We ran HSE06 ΔSCF on r2SCAN+rVV10 geometries on a surface Zr atom (bonded to 6 O, and to O of the adsorbate; 1.7 Å below the adsorbate-free surface's top heavy atom; one of 2 alike) beside the adsorbed product of the step OH* + CF3COOH → O2CCF3* + H2O on hydroxylated monoclinic ZrO$_{2}$($\bar{1}$11) surface (4.5 bridging OH/nm²) (surface coverage 0.75 nm⁻²) (remark: its lab check passed, but had no case like this; the product may have lower forms; less sure for a transition metal in a compound) and found that its Zr 3d5/2 relative binding energy (substrate line set to zero) is 0.15 eV.